amorphous InGaZnO4 generated with a cooling rate of 3 K/ps, O atom (bonded to 1 In, 1 Ga and 1 Zn; 3.68 Å from the defect) at an O vacancy (charge +2; the missing O was bonded to 1 In, 1 Ga and 2 Zn; nearest metals Zn at 1.8 Å, Zn at 1.8 Å, Ga at 2.7 Å, In at 3.0 Å and Zn at 3.0 Å); HSE06 on r2SCAN geometries (remark: such values missed their lab check; a learned potential made the glass; includes a lasting rearrangement of the glass); quadrupole coupling C_Q of ¹⁷O 2.30 MHz
a-InGaZnO (In:Ga:Zn = 1:3:6), O atom (bonded to 1 Ga and 3 Zn; 3.24 Å from the defect) at an O vacancy (charge +2; the missing O was bonded to 1 In and 3 Zn; nearest metals Zn at 2.2 Å, In at 2.4 Å, Zn at 2.8 Å, Ga at 3.0 Å and Zn at 3.0 Å); HSE06 on r2SCAN geometries (remark: such values missed their lab check; a learned potential made the glass); quadrupole coupling C_Q of ¹⁷O 2.29 MHz
a-InGaZnO (In:Ga:Zn = 1:1:2), O atom (bonded to 2 Ga and 1 Zn at 1.85 to 1.94 Å), quenched sample no. 3, free of defects; r²SCAN (remark: such values missed their lab check; a learned potential made the glass); quadrupole coupling C_Q of ¹⁷O 4.50 MHz; field-gradient asymmetry η 0.75
amorphous In-Ga-Zn oxide (In:Ga:Zn = 3:1:2), O atom (bonded to 2 In, 1 Ga and 1 Zn; 3.80 Å from the defect) at interstitial H (charge -1; as a hydroxyl; nearest metals In at 2.6 Å, In at 2.6 Å, Ga at 2.7 Å, Zn at 2.8 Å and In at 3.1 Å); HSE06 on r2SCAN geometries (remark: such values missed their lab check; a learned potential made the glass; it may ionize in a larger cell; metals trap two of the electrons, and in HSE06 such forms are almost never as stable as charge +1); quadrupole coupling C_Q of ¹⁷O 3.98 MHz
a-InGaZnO (In:Ga:Zn = 4:1:1), O atom (bonded to 3 In; to 4 In without the defect; 2.37 Å from the defect) at an O vacancy holding two H (charge +2; as one H on metal and a hydroxyl; the missing O was bonded to 4 In; nearest metals In at 2.1 Å, In at 2.2 Å, In at 2.3 Å, In at 2.7 Å and In at 3.6 Å); LAK on r2SCAN geometries (remark: such values missed their lab check; a learned potential made the glass; includes a lasting rearrangement of the glass); quadrupole coupling C_Q of ¹⁷O 2.56 MHz
a-InGaZnO (In:Ga:Zn = 2:1:1), O atom (bonded to 2 Ga and 1 Zn; 2.68 Å from the defect) at interstitial H (charge +1; as a hydroxyl; nearest metals Ga at 2.4 Å, In at 2.5 Å, Zn at 2.6 Å, In at 2.6 Å and Zn at 3.0 Å); LAK on r2SCAN geometries (remark: such values missed their lab check; a learned potential made the glass; the sign means little, as η is near 1); quadrupole coupling C_Q of ¹⁷O -4.46 MHz
a-InGaZnO (In:Ga:Zn = 10:1:1), O atom (bonded to 4 In; 2.93 Å from the defect) at interstitial H (charge -1; as H on metal; nearest metals In at 1.8 Å, In at 2.1 Å, In at 2.8 Å, In at 2.8 Å and In at 2.8 Å); r²SCAN (remark: such values missed their lab check; a learned potential made the glass; usually not the lowest form at this charge); quadrupole coupling C_Q of ¹⁷O -1.41 MHz; field-gradient asymmetry η 0.78
amorphous-phase Ga2O3, O atom (bonded to 3 Ga; 3.94 Å from the defect) at an O vacancy (charge +2; the missing O was bonded to 3 Ga; nearest metals Ga at 1.8 Å, Ga at 2.2 Å, Ga at 2.4 Å, Ga at 2.4 Å and Ga at 3.2 Å); HSE06 on r2SCAN geometries (remark: such values missed their lab check; a learned potential made the glass; includes a lasting rearrangement of the glass; the sign means little, as η is near 1); quadrupole coupling C_Q of ¹⁷O -5.01 MHz